Simulation summary

Pd(O2)F2 [P-1] / r2SCAN+rVV10 / elastic constant (C44): 26.0 GPa / elastic constant (C55): 22.9 GPa / elastic constant (C66): 19.5 GPa / elastic constant (C14): -3.1 GPa / elastic constant (C15): -5.0 GPa / elastic constant (C16): 8.1 GPa
La<sub>5</sub>Ge<sub>2</sub>Sb<sub>2</sub> [#64] / r2SCAN+rVV10 / elastic constant (C11): 108 GPa / elastic constant (C12): 16.2 GPa / elastic constant (C13): 19.2 GPa / elastic constant (C22): 85.3 GPa / elastic constant (C23): 19.3 GPa / elastic constant (C33): 86.3 GPa
manganese chromium molybdenum oxide (MnCr<sub>2</sub>MoO<sub>8</sub>) [#65] / r2SCAN+U / elastic constant (C11): 507 GPa / elastic constant (C12): 23.1 GPa / elastic constant (C13): 156 GPa / elastic constant (C22): 439 GPa / elastic constant (C23): 165 GPa / elastic constant (C33): 474 GPa
Ca<sub>2</sub>Pd<sub>6</sub>GeB [#166] / DFT-r2SCAN / elastic constant (C11): 176 GPa / elastic constant (C12): 72.7 GPa / elastic constant (C13): 96.8 GPa / elastic constant (C33): 164 GPa / elastic constant (C44): 37.0 GPa / elastic constant (C14): -16.0 GPa
La<sub>2</sub>B<sub>4</sub>O<sub>9</sub> [#2] / DFT-r2SCAN / elastic constant (C24): -28.0 GPa / elastic constant (C25): 1.4 GPa / elastic constant (C26): -6.2 GPa / elastic constant (C34): -12.5 GPa / elastic constant (C35): -4.2 GPa / elastic constant (C36): -8.9 GPa
HfZn2In [P4/mmm] / DFT-r2SCAN / elastic constant (C11): 185 GPa / elastic constant (C12): 71.8 GPa / elastic constant (C13): 70.1 GPa / elastic constant (C33): 165 GPa / elastic constant (C44): 71.6 GPa / elastic constant (C66): 77.0 GPa
Heusler Rh<sub>2</sub>CuSn [#225] / DFT-r2SCAN / elastic constant (C11): 253 GPa / elastic constant (C12): 174 GPa / elastic constant (C44): 108 GPa
zinc tin arsenide (Zn<sub>2</sub>SnAs<sub>3</sub>) [#9] / r2SCAN+rVV10 / elastic constant (C11): 101 GPa / elastic constant (C12): 48.7 GPa / elastic constant (C13): 45.9 GPa / elastic constant (C22): 97.7 GPa / elastic constant (C23): 47.0 GPa / elastic constant (C33): 103 GPa